DFT results

According to RPBE on r2SCAN+rVV10 geometries, single Ni atom on unsupported 1H-phase MoSe<sub>2</sub> monolayer with a Mo vacancy and three of the Se atoms bonded to it also missing, cut from the upper face (remark: the same calculation in r2SCAN+rVV10 missed its lab check) has a depth of the deepest binding site below the free-atom energy (positive if bound) of 4.45 eV and a lowest-energy-site energy with respect to an adatom on the pristine monolayer of -2.19 eV.
At the RPBE on r2SCAN+rVV10 geometries level, one Cd atom on free-standing monolayer h-BN with a six-atom hole (one ring) whose 6 rim atoms each carry one H (remark: the same calculation in r2SCAN+rVV10 missed its lab check) shows a depth of the deepest binding site below the free-atom energy (positive if bound) of -0.14 eV, an energy at the penetration transition state, referenced to the free atom of 2.12 eV, a lowest-energy-site energy with respect to an adatom on the pristine monolayer of 0.02 eV and an energy of the penetration transition state referenced to the adatom on the pristine sheet of 2.00 eV.
According to HSE06+rVV10 on r2SCAN+rVV10 geometries, one V atom on defect-free freestanding single-layer GaSe (remark: the same calculation in r2SCAN+rVV10 missed its lab check) has a depth of the deepest binding site below the free-atom energy (positive if bound) of 2.30 eV.
According to HSE06+rVV10 on r2SCAN+rVV10 geometries, single Ni atom on freestanding 1H-MoTe<sub>2</sub> monolayer with one Te vacancy in the top Te layer (remark: the same calculation in r2SCAN+rVV10 missed its lab check) has a depth of the deepest binding site below the free-atom energy (positive if bound) of 3.77 eV and an energy at the penetration transition state, referenced to the free atom of -2.90 eV.
At the PBEsol on rescaled r2SCAN geometries level, a pair of substitutional silicon (replacing aluminum) and interstitial hydrogen atoms in Al in No. 225 (108-site supercell, pair separation 2.25 Å, 4 common host neighbors, H coordinated by 5 Al) (remark: not checked against measurements; takes r2SCAN's k-mesh correction, which is too large for this functional) shows a binding energy (positive for attraction) of -0.105 eV.
At the DFT-r2SCAN level, the C_i–Cl_Cu defect pair in Cu in No. 225 (separated by 3.93 Å, 1 host atom adjacent to both, 6 Cu around C, 108-site supercell) (remark: not checked against measurements; may not be converged with the k-mesh) shows a binding energy (positive for attraction) of 0.005 eV.
According to rev-vdW-DF2 on r2SCAN+rVV10 geometries, Bi adatom on porous free-standing graphene lacking one six-atom ring, with 6 in-plane O atoms taking the place of the rim atoms (remark: the same calculation in r2SCAN+rVV10 missed its lab check) has a depth of the deepest binding site below the free-atom energy (positive if bound) of 0.22 eV and a lowest-energy-site energy with respect to an adatom on the pristine monolayer of -0.04 eV.
According to RPBE on r2SCAN+rVV10 geometries, Ga (single atom) / free-standing pristine hexagonal SiO<sub>2</sub> bilayer (remark: the same calculation in r2SCAN+rVV10 missed its lab check) has a depth of the deepest binding site below the free-atom energy (positive if bound) of -0.45 eV and an energy at the penetration transition state, referenced to the free atom of 1.64 eV.
At the r2SCAN+rVV10 level, one Cu atom on free-standing monolayer h-BN with a single B vacancy, at 4% biaxial tension (remark: this method missed its lab check) shows a depth of the deepest binding site below the free-atom energy (positive if bound) of 6.84 eV, an energy at the penetration transition state, referenced to the free atom of -6.47 eV, an E<sub>f</sub> at the lowest-energy site (μ_Cu = bulk Cu) of -2.70 eV, an energy relative to bulk Cu at the transition state for passing through of -2.34 eV, a lowest-energy-site energy with respect to an adatom on the pristine monolayer of -6.17 eV and an energy of the penetration transition state referenced to the adatom on the pristine sheet of -5.81 eV.
At the r2SCAN+rVV10 level, one Sn atom on free-standing monolayer 1H-WS2 with two S vacancies, one in each face and as close as they can be (remark: this method missed its lab check) shows a depth of the deepest binding site below the free-atom energy (positive if bound) of 2.79 eV, an energy at the penetration transition state, referenced to the free atom of 1.61 eV, an E<sub>f</sub> at the lowest-energy site (μ_Sn = bulk Sn) of 0.60 eV, an energy relative to bulk Sn at the transition state for passing through of 5.00 eV, a lowest-energy-site energy with respect to an adatom on the pristine monolayer of -1.78 eV and an energy of the penetration transition state referenced to the adatom on the pristine sheet of 2.63 eV.
According to r2SCAN+rVV10, single Cr atom on freestanding monolayer 1H-WSe<sub>2</sub> with one W and its six coordinating Se atoms removed (remark: this method missed its lab check; the empty opening is metastable) has a depth of the deepest binding site below the free-atom energy (positive if bound) of 4.93 eV, an E<sub>f</sub> at the lowest-energy site (μ_Cr = bulk Cr) of -1.18 eV and a lowest-energy-site energy with respect to an adatom on the pristine monolayer of -4.04 eV.
According to r2SCAN+rVV10, one Li atom on free-standing monolayer h-BN with a single B vacancy, at 2% biaxial tension (remark: this method missed its lab check) has a depth of the deepest binding site below the free-atom energy (positive if bound) of 5.04 eV, an energy at the penetration transition state, referenced to the free atom of -3.69 eV, an E<sub>f</sub> at the lowest-energy site (μ_Li = bulk Li) of -3.42 eV, an energy relative to bulk Li at the transition state for passing through of -2.06 eV, a lowest-energy-site energy with respect to an adatom on the pristine monolayer of -4.89 eV and an energy of the penetration transition state referenced to the adatom on the pristine sheet of -3.54 eV.
According to HSE06+rVV10 on r2SCAN+rVV10 geometries, single Mn atom on freestanding monolayer 1H-WSe<sub>2</sub> with one W and its six coordinating Se atoms removed (remark: the same calculation in r2SCAN+rVV10 missed its lab check; the empty opening is metastable) has a depth of the deepest binding site below the free-atom energy (positive if bound) of 5.01 eV and a lowest-energy-site energy with respect to an adatom on the pristine monolayer of -4.74 eV.
At the RPBE on r2SCAN+rVV10 geometries level, single Cr atom on freestanding pristine monolayer 1H-WS<sub>2</sub> (remark: the same calculation in r2SCAN+rVV10 missed its lab check) shows a depth of the deepest binding site below the free-atom energy (positive if bound) of 0.54 eV and an energy at the penetration transition state, referenced to the free atom of 2.77 eV.
According to rev-vdW-DF2 on r2SCAN+rVV10 geometries, single Sb atom on freestanding 1H-MoSe<sub>2</sub> monolayer with an Se divacancy formed by removing the top and bottom Se atoms of one column (remark: the same calculation in r2SCAN+rVV10 missed its lab check) has a depth of the deepest binding site below the free-atom energy (positive if bound) of 3.08 eV, an energy at the penetration transition state, referenced to the free atom of -0.91 eV, a lowest-energy-site energy with respect to an adatom on the pristine monolayer of -2.73 eV and an energy of the penetration transition state referenced to the adatom on the pristine sheet of -0.56 eV.
According to rev-vdW-DF2 on r2SCAN+rVV10 geometries, one F atom on free-standing monolayer h-BN with a four-atom hole (one N and its three neighbours) whose 6 rim atoms are replaced by O (remark: barely checked against measurements) has an E(host) + E(free atom) − E(host + atom) at the lowest-energy site of 2.19 eV, an energy relative to ½ F2 (at its deepest site) of -1.01 eV and an energy relative to an adatom on the pristine sheet (at its deepest site) of -0.11 eV.
According to r2SCAN+rVV10, single vanadium atom on free-standing graphene with a V6 hexavacancy (one ring) (remark: this method missed its lab check) has a depth of the deepest binding site below the free-atom energy (positive if bound) of 7.14 eV, an E<sub>f</sub> at the lowest-energy site (μ_V = bulk V) of -2.23 eV and a lowest-energy-site energy with respect to an adatom on the pristine monolayer of -6.06 eV.
According to r2SCAN+rVV10 on rev-vdW-DF2 geometries, one Ru atom on free-standing monolayer 1H-TaS2 with two S vacancies, one in each face and as close as they can be (remark: this method missed its lab check; noisy, as this method makes the sheet falsely magnetic) has a depth of the deepest binding site below the free-atom energy (positive if bound) of 6.96 eV, an energy at the penetration transition state, referenced to the free atom of -4.78 eV, a lowest-energy-site energy with respect to an adatom on the pristine monolayer of -2.53 eV and an energy of the penetration transition state referenced to the adatom on the pristine sheet of -0.34 eV.
According to r2SCAN+rVV10, one molybdenum atom on a free-standing graphene sheet with a four-atom vacancy (a carbon atom and its three bonded neighbours removed) (remark: this method missed its lab check) has a depth of the deepest binding site below the free-atom energy (positive if bound) of 4.92 eV, an E<sub>f</sub> at the lowest-energy site (μ_Mo = bulk Mo) of 1.07 eV and a lowest-energy-site energy with respect to an adatom on the pristine monolayer of -4.63 eV.
According to RPBE on r2SCAN+rVV10 geometries, Na adatom on free-standing monovacancy graphene (one C atom missing) (remark: the same calculation in r2SCAN+rVV10 missed its lab check) has a depth of the deepest binding site below the free-atom energy (positive if bound) of 1.87 eV, an energy at the penetration transition state, referenced to the free atom of 3.92 eV, a lowest-energy-site energy with respect to an adatom on the pristine monolayer of -1.43 eV and an energy of the penetration transition state referenced to the adatom on the pristine sheet of 4.36 eV.
At the HSE06+rVV10 on r2SCAN+rVV10 geometries level, one Sb atom on free-standing pristine monolayer 1T-HfS2 (remark: the same calculation in r2SCAN+rVV10 missed its lab check; may not be converged) shows a depth of the deepest binding site below the free-atom energy (positive if bound) of 0.59 eV and an energy at the penetration transition state, referenced to the free atom of 3.15 eV.
According to rev-vdW-DF2 on r2SCAN+rVV10 geometries, one Ta atom on free-standing monolayer 1T-SnS2 with one S vacancy in the upper face (remark: the same calculation in r2SCAN+rVV10 missed its lab check; may not be converged) has a depth of the deepest binding site below the free-atom energy (positive if bound) of 9.49 eV, an energy at the penetration transition state, referenced to the free atom of -6.58 eV, a lowest-energy-site energy with respect to an adatom on the pristine monolayer of -2.07 eV and an energy of the penetration transition state referenced to the adatom on the pristine sheet of 0.84 eV.
At the HSE06+rVV10 on r2SCAN+rVV10 geometries level, Bi single atom + 2 V_S2 (adjacent columns) in free-standing 1H-WS<sub>2</sub> monolayer (remark: the same calculation in r2SCAN+rVV10 missed its lab check; a lower state that displaces an atom of the sheet isn't counted) shows a depth of the deepest binding site below the free-atom energy (positive if bound) of 3.28 eV and a lowest-energy-site energy with respect to an adatom on the pristine monolayer of -2.96 eV.
According to RPBE on r2SCAN+rVV10 geometries, one Zn atom on free-standing monolayer 1T-PtSe2 with one Se vacancy in the upper face (remark: the same calculation in r2SCAN+rVV10 missed its lab check) has a depth of the deepest binding site below the free-atom energy (positive if bound) of 0.64 eV, an energy at the penetration transition state, referenced to the free atom of 0.55 eV, a lowest-energy-site energy with respect to an adatom on the pristine monolayer of -1.11 eV and an energy of the penetration transition state referenced to the adatom on the pristine sheet of 0.08 eV.